Formula & Case & Method & Remark & Result \\
\hline
free-standing HfO2 slab (parent phase: polar orthorhombic Pca21, orientation: (111), cation layers: 8) & polar c axis, bare surfaces & PBEsol on r2SCAN+rVV10 geometries & not checked against measurements; includes the effect of the field from its faces' net charge & surface excess energy per unit area relative to the parent crystal, averaged over both sides 1.532 J m⁻²; total energy relative to the bulk m-phase (P21/c) 328.4 meV per cation \\
free-standing (001) slab of tetragonal (P42/nmc) ZrO2 with 4 cation layers & indexed in a 3.6 × 3.6 × 5.2 Å basis, double-sided H2O adsorption, 2 per side per 26 Å² cell & HSE06 on r2SCAN+rVV10 geometries & not checked against measurements; the film left that phase as it relaxed, and what it became depends on the search & surface excess energy per unit area relative to the parent crystal and gaseous H2O at 0 K, averaged over both sides -0.074 J m⁻²; ΔE vs. bulk m-phase (P21/c) and free H2O at 0 K 65.3 meV per cation \\
a free-standing (001) film of 5 cation layers cut from polar orthorhombic (Pca21) Hf0.5Zr0.5O2 & polar axis c, Hf and Zr in alternate planes, bare, faces named by its polarization as cut & PBEsol on r2SCAN+rVV10 geometries & not checked against measurements; the film left that phase as it relaxed, and what it became depends on the search & surface excess energy per unit area relative to the parent crystal, averaged over both sides 1.555 J m⁻²; total energy relative to the bulk m-phase (P21/c) 569.2 meV per cation; vacuum level offset ΔE_vac (positive polar face minus negative polar face) 0.05 eV \\
free-standing wurtzite (P6_3mc) AlN(0001) slab with 6 cation layers & no adsorbates & PBEsol on r2SCAN+rVV10 geometries & not checked against measurements; unsure, as the film's gap is nearly or fully closed in r2SCAN+rVV10; includes the effect of the field from its faces' net charge; it may have no barrier to the lower form; only metastable & surface excess energy per unit area relative to the parent crystal, averaged over both sides 3.612 J m⁻²; total energy with respect to the bulk wurtzite structure (space group P63mc) 626.0 meV per cation \\